DFT results

We ran r²SCAN molecular dynamics on one impact of a neutral 25 eV Ar atom on pristine MgO(100) (incident along the normal, aimed at a point 0.1 Å from the middle of the widest gap between the top atoms, on a line that passes 1.40 Å from O at the top and 1.45 Å from Mg at the top, slab at 0 K) (remark: not checked against measurements; the total energy wasn't well conserved; one trajectory, not a mean) and found that its kinetic energy of the reflected Ar is 10.43 eV and its share of its energy that the reflected Ar keeps is 41.7 %. We ran r²SCAN molecular dynamics on one impact of a neutral 15 eV Ar atom on bare (100) face of Si0.5Ge0.5 reconstructed into a p(2×2) pattern of tilted dimers (incident along the normal, aimed at a point 0.1 Å from the highest Si atom, on a line that passes 0.10 Å from Si 0.9 Å below the top and 1.97 Å from Ge 3.1 Å below the top, slab at 0 K) (remark: not checked against measurements; one trajectory, not a mean) and found that its kinetic energy of the reflected Ar is 1.98 eV, its share of its energy that the reflected Ar keeps is 13.2 %, its exit angle of the reflected Ar (from the normal) is 35 degrees and its scattering angle of the reflected Ar (from its incident direction) is 145 degrees. We ran r²SCAN molecular dynamics on one impact of a neutral 15 eV Ar atom on reconstructed F-terminated a-Al2O3 surface (normal incidence, aimed at a point 0.1 Å from the middle of the widest gap between the top atoms, trajectory passing 0.39 Å from Al 1.4 Å below the top and 1.55 Å from O 0.9 Å below the top, slab at 0 K) (remark: not checked against measurements; one trajectory, not a mean; a learned potential made the glass) and found that its kinetic energy of the reflected Ar is 1.88 eV, its share of its energy that the reflected Ar keeps is 12.5 %, its exit angle of the reflected Ar (from the normal) is 29 degrees and its scattering angle of the reflected Ar (from its incident direction) is 151 degrees.